{"formula": "ZrVS3Se", "sg": "P3m1", "xc": "rev-vdW-DF2", "magnetic moment per atom [μ_B/atom]": 0.17}
{"formula": "Ti3RuAg4", "sg": "P4/mmm", "case": "at the lattice parameters of Ti3RuPd4", "xc": "PBEsol", "magnetic moment per atom [μ_B/atom]": 0.06}
{"formula": "MgCrF6", "sg": "R-3", "xc": "r2SCAN", "magnetic moment per atom [μ_B/atom]": 0.25}
{"formula": "SrMn2P2", "sg": "P-3m1", "xc": "HSE06", "remark": "doubtful: it relaxed to a cell whose proportions differ from the given one's by over 8%", "magnetic moment per atom [μ_B/atom]": 2.00}
{"formula": "Cu2Ge3O8", "sg": "C2/m", "xc": "revPBE0", "remark": "not the ground state", "magnetic moment per atom [μ_B/atom]": 0.15}
{"formula": "MnCu", "sg": "P4/mmm", "xc": "HISS", "magnetic moment per atom [μ_B/atom]": 0.00}
{"formula": "AlCoMoNi", "sg": "Pmmm", "xc": "WC", "magnetic moment per atom [μ_B/atom]": 0.32}
{"formula": "La2CrMoO8", "sg": "C2", "case": "+3% uniaxial deformation along [001], cell otherwise fixed", "xc": "PBEsol", "magnetic moment per atom [μ_B/atom]": 0.17}